uncovered (111) face of iridium, Ir atom (bonded to 5 C, and to 3 Ir of the surface) of intact adsorbed (1,5-cyclooctadiene)(ethylcyclopentadienyl)iridium, coverage 0.63 per nm²
functional: PBEsol ΔSCF on r²SCAN+rVV10 geometries
remark: its lab check passed, but had no case like this; partly dissociated, with a bond stretched by over 18%; less sure for a transition metal in a compound
binding energy of the Ir 4f7/2 photoemission line (zero at the Fermi level, calibrated using one measured line): 60.73 eV
Ir 4f7/2 chemical shift referenced to the substrate's own Ir 4f7/2 line: -0.08 eV